Simulation summary

B2GP-PLYP-D3(BJ)//ωB97X-D3(BJ) gives CH3CHFCH3 → CH3CHF + CH3 (gas phase) (parent molecule: 2-fluoropropane) (remark: not checked against measurements) a dissociation energy at 0 K of 3.78 eV.
r2SCAN-D4//ωB97X-D3(BJ) gives the gas-phase dissociation GaCl3(SMe2) → GaCl3 + Me2S (remark: not checked against measurements) a dissociation energy at 0 K of 1.21 eV.
B2GP-PLYP-D3(BJ)//ωB97X-D3(BJ) gives the gas-phase dissociation GaCl3(thf) → GaCl2(thf) + Cl (thf: tetrahydrofuran) (remark: not checked against measurements) a dissociation energy at 0 K of 4.51 eV.
ωB97M-V//ωB97X-D3(BJ) gives cleavage of the IrCl3–Cl bond in gas-phase IrCl4 (remark: not checked against measurements) a dissociation energy at 0 K of 2.09 eV.
B2GP-PLYP-D3(BJ)//ωB97X-D3(BJ) predicts that the gas-phase dissociation GeMe2(vinyl) → GeMe2 + C2H3 (remark: not checked against measurements; a structure keeps a stray imaginary mode) has a dissociation energy at 0 K of 2.51 eV.
r2SCAN-D4//ωB97X-D3(BJ) gives cleavage of the SnHCl–Cl bond in gas-phase SnHCl2 (remark: not checked against measurements) a dissociation energy at 0 K of 2.64 eV.
CCSD(T)//ωB97X-D3(BJ) predicts that the gas-phase dissociation GeH3(OiPr) → GeH2(OiPr) + H (remark: not checked against measurements) has a dissociation energy at 0 K of 3.53 eV.
PBE0-D3(BJ)//ωB97X-D3(BJ) predicts that the gas-phase dissociation ZrCl3(SMe) → ZrCl2(SMe) + Cl (remark: not checked against measurements) has a dissociation energy at 0 K of 4.96 eV.
CCSD(T)//ωB97X-D3(BJ) predicts that the gas-phase dissociation MnO(OH)2 → MnO(OH) + OH (remark: not checked against measurements; some of this molecule's thresholds have a large triples correction; spin-contaminated) has a dissociation energy at 0 K of 3.41 eV.
ωB97M-V//ωB97X-D3(BJ) predicts that the gas-phase dissociation n-C4H10 → nBu + H (parent molecule: butane) (remark: not checked against measurements) has a dissociation energy at 0 K of 4.28 eV.
ωB97M-V//ωB97X-D3(BJ) predicts that the gas-phase dissociation Ru(CO)4(N2) → Ru(CO)4 + N2 (remark: not checked against measurements) has a dissociation energy at 0 K of 0.30 eV.
PBE0-D3(BJ)//ωB97X-D3(BJ) gives bond scission in a free Co(OH) molecule yielding Co and OH (remark: not checked against measurements) a dissociation energy at 0 K of 3.45 eV.
B2GP-PLYP-D3(BJ)//ωB97X-D3(BJ) predicts that IrH(PF3)4 → IrH(PF3)3 + PF3 (gas phase) (remark: not checked against measurements) has a dissociation energy at 0 K of 1.95 eV.
B2GP-PLYP-D3(BJ)//ωB97X-D3(BJ) predicts that the gas-phase dissociation AlMe(CF3) → AlMe + CF3 (remark: not checked against measurements) has a dissociation energy at 0 K of 1.85 eV.
B2GP-PLYP-D3(BJ)//ωB97X-D3(BJ) gives the gas-phase dissociation SiHMe(OEt) → SiH(OEt) + CH3 (remark: not checked against measurements) a dissociation energy at 0 K of 2.23 eV.
CCSD(T)//ωB97X-D3(BJ) predicts that the gas-phase dissociation SiH(NMe2)2 → SiH(NMe2) + NMe2 (remark: not checked against measurements) has a dissociation energy at 0 K of 2.19 eV.
ωB97M-V//ωB97X-D3(BJ) gives cleavage of the AsFBr–F bond in gas-phase AsF2Br (remark: not checked against measurements) a dissociation energy at 0 K of 4.68 eV.
r2SCAN-D4//ωB97X-D3(BJ) predicts that the gas-phase dissociation ZnMe(NHtBu) → ZnMe + NHtBu (remark: not checked against measurements) has a dissociation energy at 0 K of 3.18 eV.
CCSD(T)//ωB97X-D3(BJ) gives cleavage of the GaI2–Cl bond in gas-phase GaClI2 (remark: not checked against measurements) a dissociation energy at 0 K of 4.00 eV.
ωB97M-V//ωB97X-D3(BJ) gives the gas-phase dissociation LaCl3(NCMe) → LaCl3 + MeCN (NCMe: acetonitrile) (remark: not checked against measurements) a dissociation energy at 0 K of 1.15 eV.
ωB97M-V//ωB97X-D3(BJ) predicts that W(CO)(NO) → W(NO) + CO (gas phase) (remark: not checked against measurements; a ground state's spin is unsure; spin-contaminated) has a dissociation energy at 0 K of 1.43 eV.
PBE0-D3(BJ)//ωB97X-D3(BJ) predicts that cleavage of the HfCl2–I bond in gas-phase HfCl2I (remark: not checked against measurements; includes a large, rough spin-orbit shift) has a dissociation energy at 0 K of 3.76 eV.
ωB97M-V//ωB97X-D3(BJ) gives cleavage of the SiCl(C2H4)–Cl bond in gas-phase SiCl2(C2H4) (remark: not checked against measurements) a dissociation energy at 0 K of 4.55 eV.
r2SCAN-D4//ωB97X-D3(BJ) predicts that the reaction IrBr(g) → Ir(g) + Br(g) (remark: not checked against measurements; includes a large, rough spin-orbit shift) has a dissociation energy at 0 K of 3.24 eV.